Computed values

[a learned potential, on slabs that it relaxed and DFT didn't] Ca₅Al₂Bi₆ in Pbam: area-weighted surface energy of the Wulff shape (MLIP-relaxed slabs, no DFT relaxation) = 0.61 J/m2, fractional contribution of the dominant facet family to the Wulff surface area, using MLFF-relaxed rather than DFT-relaxed slabs = 35 %, flatness of the equilibrium crystal shape from slabs relaxed with a machine-learning potential rather than DFT = 1.349, Wulff shape elongation (MLIP-relaxed slabs, no DFT relaxation) = 1.13, equilibrium morphology sphericity (slabs optimised by ML potential, not by DFT) = 0.93
[a learned potential, on slabs that it relaxed and DFT didn't] TlNi₂S₂ in I4/mmm: area-weighted surface energy of the Wulff shape (MLIP-relaxed slabs, no DFT relaxation) = 0.51 J/m2, fractional contribution of the dominant facet family to the Wulff surface area, using MLFF-relaxed rather than DFT-relaxed slabs = 46 %, flatness of the equilibrium crystal shape from slabs relaxed with a machine-learning potential rather than DFT = 1.54, Wulff shape elongation (MLIP-relaxed slabs, no DFT relaxation) = 1, equilibrium morphology sphericity (slabs optimised by ML potential, not by DFT) = 0.91
[a learned potential, on slabs that it relaxed and DFT didn't] Sr₅In₂Bi₆ in Pbam: area-weighted surface energy of the Wulff shape (MLIP-relaxed slabs, no DFT relaxation) = 0.56 J/m2, fractional contribution of the dominant facet family to the Wulff surface area, using MLFF-relaxed rather than DFT-relaxed slabs = 35 %, flatness of the equilibrium crystal shape from slabs relaxed with a machine-learning potential rather than DFT = 1.315, Wulff shape elongation (MLIP-relaxed slabs, no DFT relaxation) = 1.15, equilibrium morphology sphericity (slabs optimised by ML potential, not by DFT) = 0.93
[a learned potential, on slabs that it relaxed and DFT didn't] Sr₃Sc₄O₉ in R3: area-weighted surface energy of the Wulff shape (MLIP-relaxed slabs, no DFT relaxation) = 1.24 J/m2, fractional contribution of the dominant facet family to the Wulff surface area, using MLFF-relaxed rather than DFT-relaxed slabs = 56 %, flatness of the equilibrium crystal shape from slabs relaxed with a machine-learning potential rather than DFT = 1, Wulff shape elongation (MLIP-relaxed slabs, no DFT relaxation) = 1.08, equilibrium morphology sphericity (slabs optimised by ML potential, not by DFT) = 0.917